Computed values

Y4Au3Zn (space group No. 123) by vdW-DF2 => E_f -0.77 eV per atom
CuGaSn (space group No. 69) by BLYP (remark: doubtful: it includes the strain energy of another functional's geometry) => E_f 0.23 eV per atom
yttrium orthoscandate (YScO3) (space group No. 161) by r2SCAN meta-GGA => E_f -3.88 eV per atom
delafossite InCuO2 (space group No. 166) by r2SCAN meta-GGA => E_f -1.35 eV per atom
PbTaNbO6 (space group No. 8) by GGA-PBEsol => E_f -2.48 eV per atom
ZnCd4S2Se3 (space group No. 44) by r2SCAN meta-GGA => E_f -0.79 eV per atom
Mg6BeSe3Te4 (space group No. 160) by r²SCAN-L (remark: doubtful: it includes the strain energy of another functional's geometry) => E_f -1.05 eV per atom
LiSr2CuAs2 (space group No. 187) by r2SCAN meta-GGA => E_f -1.07 eV per atom
ScPt6In (space group No. 123) by r²SCAN+SOC => E_f -0.76 eV per atom
CsNaCdTe2 (space group No. 119) by PET-OMAD-S (machine-learned potential) => E_f -0.80 eV per atom
CaPtP (space group No. 109) by MACE-MPA-0 (machine-learned potential) => E_f -1.16 eV per atom
ordered W0.75Mo0.25 (space group No. 223) by DFT-LDA => E_f 0.10 eV per atom
PtLi2Cu4 (space group No. 139) by GGA-PBEsol => E_f -0.07 eV per atom
Rb2YH5 (space group I4mm) by HSE06 hybrid DFT => E_f -0.19 eV per atom
W2VS3Se3 (space group No. 8) by HSE06+D3(BJ) (remark: doubtful: it includes the strain energy of another functional's geometry) => E_f -0.82 eV per atom
ordered Ta1.5Nb0.5Mo (space group No. 123) by optB88-vdW => E_f -0.13 eV per atom
Na2Mg2SbAs (space group No. 129), 2 + 2 superlattice by HSE06 hybrid DFT => E_f -0.67 eV per atom
TiW2MoSi8 (space group Cmmm) by optB86b-vdW => E_f -0.39 eV per atom
BeCd2SSe2 (space group No. 156) by HSE06 hybrid DFT (remark: doubtful: it includes the strain energy of another functional's geometry) => E_f -0.45 eV per atom
LaCoC2 (space group No. 38) by r2SCAN meta-GGA => E_f -0.35 eV per atom
Ta2Pt3 (space group I4/mmm) by AM05 => E_f -0.62 eV per atom
NiMoP2 (space group No. 194) by DFT-LDA => E_f -0.70 eV per atom
strontium hexafluoroplumbate(IV) (SrPbF6) (space group No. 166) by r2SCAN meta-GGA => E_f -2.90 eV per atom
Rb2TaNbO6 (space group No. 44) by MACE-MPA-0 (machine-learned potential) => E_f -2.62 eV per atom